Task: estimate the r2SCAN ΔSCF result for a Ga atom (neighbours O at 1.83, 1.83, 1.90 and 1.93 Å; nearest metal Ga at 2.82 Å; 3.17 Å from the defect) at interstitial H (charge +1; as a hydroxyl; nearest metals Ga at 2.5 Å, Ga at 2.5 Å, Ga at 2.7 Å, Ga at 2.8 Å and Ga at 3.1 Å) in amorphous In-Ga-O with In:Ga = 1:5 (remark: not checked against measurements; a learned potential made the glass; without the cell's charged background, about 0.2 eV higher per unit of positive charge).
Answer: ΔEB(Ga 2p) with respect to the pristine-film Ga average 0.50 eV

Q: What does r2SCAN ΔSCF give for the vacancy–vacancy complex (VGa–VAs) in zinc-blende GaAs (charge -2, atom: Ga with 4 As at 2.41 to 2.48 Å, 3.9 Å from the defect) (remark: such values missed their lab check, which had only other elements; one k-point can split like atoms by about 0.3 eV)?
A: The Ga 2p BE shift vs. pristine crystal is -0.71 eV, the Ga 2p initial-state CLS vs. defect-free bulk is -0.69 eV and the ΔEB(Ga 2p) due to final-state effects (vs. the pristine host) is -0.02 eV.

Q: What does LAK ΔSCF on r2SCAN geometries give for a Ga atom (with a share of the trapped electrons; neighbours O at 1.86, 1.87 and 1.95 Å; nearest metal Zn at 2.64 Å; 1.52 Å from the defect) at an O vacancy (charge 0; the missing O was bonded to 1 In, 2 Ga and 1 Zn; nearest metals Ga at 1.5 Å, Zn at 1.7 Å, Ga at 2.4 Å, In at 2.5 Å and In at 3.5 Å) in amorphous InGaZnO4 (cooled at 270 K/ps) (remark: not checked against measurements; a learned potential made the glass)?
A: The ΔEB(Ga 2p) with respect to the pristine-film Ga average is -0.74 eV.

Q: What does r2SCAN ΔSCF give for a Ga atom (neighbours O at 1.84, 1.84, 1.90 and 1.93 Å; nearest metal In at 3.03 Å) in amorphous In-Ga-O with In:Ga = 3:1 (defect-free, melt-quenched sample 3) (remark: not checked against measurements; a learned potential made the glass)?
A: The ΔEB(Ga 2p) with respect to the pristine-film Ga average is 0.30 eV.

Task: estimate the LAK ΔSCF on r2SCAN geometries result for a Ga atom (with a share of the trapped electrons; neighbours O at 1.89, 1.91 and 1.95 Å; nearest metal In at 2.64 Å; 1.43 Å from the defect) at an O vacancy (charge 0; the missing O was bonded to 1 In and 2 Ga; nearest metals Ga at 1.4 Å, In at 1.7 Å, Ga at 2.9 Å, Zn at 3.3 Å and Ga at 3.4 Å) in amorphous In-Ga-Zn oxide (In:Ga:Zn = 1:2:1) (remark: not checked against measurements; a learned potential made the glass).
Answer: ΔEB(Ga 2p) with respect to the pristine-film Ga average -0.51 eV

Q: What does HSE06 ΔSCF on r2SCAN geometries give for a Ga atom (neighbours O at 1.87, 2.00, 2.05 and 2.06 Å; H at 1.52 Å; nearest metal Ga at 3.03 Å; 1.52 Å from the defect) at an O vacancy holding one H (charge -1; as H on metal; the missing O was bonded to 3 Ga; nearest metals Ga at 1.1 Å, Ga at 1.6 Å, Ga at 2.5 Å, Ga at 3.1 Å and Ga at 3.4 Å) in non-crystalline Ga2O3 (remark: not checked against measurements; a learned potential made the glass; metals trap two of the electrons, and in HSE06 such forms are almost never as stable as charge +1; without the cell's charged background, about 0.2 eV higher per unit of positive charge)?
A: The ΔEB(Ga 2p) with respect to the pristine-film Ga average is -0.57 eV.

Task: estimate the HSE06 ΔSCF on r2SCAN geometries result for a Ga atom (neighbours O at 1.91, 1.92, 1.94, 1.95 and 1.99 Å; nearest metal Ga at 2.92 Å; 2.41 Å from the defect) at interstitial H (charge +1; as a hydroxyl; nearest metals Ga at 2.4 Å, Ga at 2.4 Å, Ga at 2.7 Å, Ga at 2.8 Å and Ga at 3.0 Å) in amorphous In-Ga-O with In:Ga = 1:2 (remark: not checked against measurements; a learned potential made the glass; includes a lasting rearrangement of the glass; without the cell's charged background, about 0.2 eV higher per unit of positive charge).
Answer: ΔEB(Ga 2p) with respect to the pristine-film Ga average -0.17 eV

Q: What does HSE06 ΔSCF on r2SCAN geometries give for a Ga atom (neighbours O at 1.79, 1.87, 1.87, 2.03 and 2.22 Å; nearest metal Ga at 3.11 Å) in amorphous Ga-Zn-O with Ga:Zn = 5:1 (defect-free, melt-quenched sample 1) (remark: not checked against measurements; a learned potential made the glass)?
A: The ΔEB(Ga 2p) with respect to the pristine-film Ga average is -0.42 eV.

Task: estimate the LAK ΔSCF on r2SCAN geometries result for a Ga atom (with a share of the trapped electrons; neighbours O at 1.88, 1.89 and 1.90 Å; nearest metal Ga at 2.56 Å; 1.6 Å from the defect) at an O vacancy (charge 0; the missing O was bonded to 2 Ga and 1 Zn; nearest metals Ga at 1.6 Å, Ga at 1.6 Å, Zn at 2.9 Å, Zn at 3.4 Å and Zn at 3.4 Å) in amorphous Ga-Zn-O with Ga:Zn = 1:2 (remark: not checked against measurements; a learned potential made the glass; includes a lasting rearrangement of the glass).
Answer: ΔEB(Ga 2p) with respect to the pristine-film Ga average -0.22 eV

Q: What does r2SCAN ΔSCF give for a Ga atom (neighbours O at 1.86, 1.86 and 1.88 Å; H at 1.60 Å; nearest metal Ga at 3.02 Å; 1.6 Å from the defect) at an O vacancy holding two H (charge 0; as two H on metals; the missing O was bonded to 3 Ga; nearest metals Ga at 1.8 Å, Ga at 2.0 Å, Ga at 2.4 Å, Ga at 2.8 Å and Zn at 3.2 Å) in In-Ga-Zn oxide (amorphous, 1:4:1 metal atomic ratio) (remark: not checked against measurements; a learned potential made the glass)?
A: The ΔEB(Ga 2p) with respect to the pristine-film Ga average is -0.01 eV.

Q: What does LAK ΔSCF on r2SCAN geometries give for a Ga atom (with a share of the trapped electrons; neighbours O at 1.83, 1.87 and 1.93 Å; nearest metal Zn at 2.74 Å; 1.57 Å from the defect) at an O vacancy (charge 0; the missing O was bonded to 1 In, 1 Ga and 2 Zn; nearest metals Ga at 1.6 Å, In at 1.7 Å, Zn at 2.4 Å, Zn at 2.5 Å and Zn at 3.5 Å) in In-Ga-Zn oxide (amorphous, 4:1:1 metal atomic ratio) (remark: not checked against measurements; a learned potential made the glass)?
A: The ΔEB(Ga 2p) with respect to the pristine-film Ga average is -0.42 eV.

Task: estimate the PBEsol ΔSCF on r2SCAN geometries result for Na on Ga's site in wurtzite GaN (space group P63mc) (charge -2, atom: Ga with 4 N at 1.87 to 1.97 Å, 3.2 Å from the defect) (remark: such values missed their lab check, which had only other elements).
Answer: Ga 2p BE shift vs. pristine crystal -0.94 eV

Task: estimate the HSE06 ΔSCF on r2SCAN geometries result for a Ga atom (with a share of the trapped electrons; neighbours O at 1.87, 1.88 and 1.90 Å; nearest metal Ga at 2.57 Å; 1.66 Å from the defect) at an O vacancy (charge 0; the missing O was bonded to 3 Ga; nearest metals Ga at 1.4 Å, Ga at 1.7 Å, Ga at 1.9 Å, Zn at 3.5 Å and Zn at 3.5 Å) in In-Ga-Zn oxide (amorphous, 1:3:2 metal atomic ratio) (remark: not checked against measurements; a learned potential made the glass).
Answer: ΔEB(Ga 2p) with respect to the pristine-film Ga average -0.69 eV

Q: What does LAK ΔSCF on r2SCAN geometries give for a Ga atom (neighbours O at 1.80, 1.83, 1.86 and 1.89 Å; nearest metal Ga at 3.13 Å; 2.51 Å from the defect) at interstitial H (charge +1; as a hydroxyl; nearest metals Ga at 2.5 Å, In at 2.7 Å, In at 3.0 Å, In at 3.3 Å and Zn at 3.5 Å) in In-Ga-Zn oxide (amorphous, 2:1:1 metal atomic ratio) (remark: not checked against measurements; a learned potential made the glass; without the cell's charged background, about 0.2 eV higher per unit of positive charge)?
A: The ΔEB(Ga 2p) with respect to the pristine-film Ga average is 0.50 eV.

Task: estimate the HSE06 ΔSCF result for a Ga atom (bonded to 5 O at 1.94 to 2.06 Å; 0.7 Å into the amorphous Al2O3 from the interface) in a stack of non-crystalline Al2O3 layer over a non-crystalline InGa3Zn2O8 underlayer (remark: atoms' shifts narrowly missed their lab check; one small model of the interface; includes this model's interface dipole).
Answer: Ga 2p binding energy shift relative to the average inside the amorphous InGa3Zn2O8 0.40 eV

Task: estimate the LAK ΔSCF on r2SCAN geometries result for a Ga atom (neighbours O at 1.88, 1.88 and 1.90 Å; H at 1.57 Å; nearest metal In at 2.98 Å; 1.57 Å from the defect) at an O vacancy holding one H (charge +1; as H on metal; the missing O was bonded to 3 In and 1 Ga; nearest metals Ga at 1.8 Å, In at 2.4 Å, In at 2.5 Å, In at 2.5 Å and Ga at 3.6 Å) in In-Ga-Zn oxide (amorphous, 2:1:2 metal atomic ratio) (remark: not checked against measurements; a learned potential made the glass; without the cell's charged background, about 0.2 eV higher per unit of positive charge).
Answer: ΔEB(Ga 2p) with respect to the pristine-film Ga average 0.36 eV

Task: estimate the HSE06 ΔSCF on r2SCAN geometries result for a Ga atom (with a share of the trapped electrons; neighbours O at 1.91, 1.91 and 2.02 Å; nearest metal In at 2.86 Å; 1.4 Å from the defect) at an O vacancy (charge 0; the missing O was bonded to 1 In, 1 Ga and 1 Zn; nearest metals Ga at 1.4 Å, In at 1.8 Å, Zn at 2.4 Å, Zn at 3.2 Å and Zn at 3.3 Å) in In-Ga-Zn oxide (amorphous, 1:1:2 metal atomic ratio) (remark: not checked against measurements; a learned potential made the glass).
Answer: ΔEB(Ga 2p) with respect to the pristine-film Ga average -0.51 eV

Task: estimate the r2SCAN ΔSCF result for a Ga atom (neighbours O at 1.86, 1.93, 1.93, 1.94 and 2.01 Å; nearest metal In at 2.98 Å) in amorphous In-Ga-O with In:Ga = 1:1 (defect-free, melt-quenched sample 2) (remark: not checked against measurements; a learned potential made the glass).
Answer: ΔEB(Ga 2p) with respect to the pristine-film Ga average -0.33 eV